{"formula": "ZrN", "sg": "Fm-3m", "case": "(110) surface, 16.2 Å slab, relaxed in the 1×1 cell, cut between atomic planes 1.62 Å apart, with Zr and N outermost on both sides, for the outermost Zr atom", "xc": "r²SCAN", "remark": "r2SCAN probably overstates the clean faces' magnetism", "outward displacement from the bulk site [Å]": -0.06, "lateral displacement from the bulk site [Å]": 0.00, "Bader charge [e]": 1.60, "shortest Zr-N distance [Å]": 2.214, "atomic magnetic moment [μB]": 0.24}
{"formula": "an interstitial O2 molecule in amorphous In-Ga oxide (In:Ga = 1:5)", "case": "at a site beside a void where it rests at charge 0 as a triplet O2 molecule, with O bonded to no metal, and O bonded to no metal", "xc": "r²SCAN", "remark": "a learned potential made the glass; not checked against measurements, and a related check on crystals missed; one site in one model", "transition level below conduction band (0/-2) [eV]": 0.80, "transition level below conduction band (0/-1) [eV]": 1.10, "transition level below conduction band (-1/-2) [eV]": 0.51}
{"formula": "F diffusion along the Σ3 (110) twist grain boundary in bcc W", "xc": "RPBE", "remark": "the same calculation in r2SCAN missed its lab check", "segregation energy from its most stable site in bulk W (negative if bound) [eV]": -0.98}
{"formula": "cleavage reaction N₂H₄(a) → 2 NH₂(a) on the CO-covered Ir(111) facet (7.8 CO per square nanometre)", "case": "1.03 nm² cell", "xc": "harmonic transition-state theory on RPBE//rev-vdW-DF2", "remark": "the layer rearranges into a higher form than its reference, and a lower one may exist; any barrier to entering the layer is left out; the saddle is mainly another motion than the bond's breaking", "log10 of the reaction probability per collision from the gas (300 °C, if the layer doesn't block it)": -9.6}